Computed values

SCAN gives cubic PbTiO<sub>3</sub> in Pm-3m, No. 221 (Pmmm initial structure) an energy relative to the P4mm phase of 21.74 meV atom⁻¹.
HSE06 gives cubic perovskite BaTiO<sub>3</sub> (Pmmm initial structure) (remark: doubtful: it includes the strain energy of another functional's geometry) an energy relative to the P4mm phase of 10.16 meV atom⁻¹.
PBEsol gives cubic perovskite SrTiO<sub>3</sub> an energy relative to the P4mm phase of 0.02 meV atom⁻¹.